Simulation summary

r²SCAN predicts that CsRb₃Gd₄S₈ (R3̄m) has a c33 of 79.82 GPa, a c44 of 25.46 GPa, a maximum site-projected spin moment of 7.004 Bohr magnetons, a Hill-averaged Poisson ratio of 0.247, a polycrystalline longitudinal sound velocity of 4.167 km/s and a transverse sound velocity vt of the polycrystalline aggregate of 2.415 km/s.
PBEsol predicts that lonsdaleite-type tin has a c33 of 88.25 GPa, a c44 of 18.53 GPa, a Hill-averaged Poisson ratio of 0.272, a HV (empirical estimate) of 3.436 GPa, a polycrystalline longitudinal sound velocity of 3.583 km/s and a transverse sound velocity vt of the polycrystalline aggregate of 2.005 km/s. When Sn (I41/amd) is measured, the Poisson's ratio is 0.33 (293 K, annealed) and the transverse speed of sound is 1.67 km/s (298 K). When Sn (body-centred tetragonal, I41/amd) is measured, the Knoop hardness is 7 kgf/mm². When Sn (phase not stated) is measured, the longitudinal speed of sound is 3.32 km/s (plate (bulk) velocity).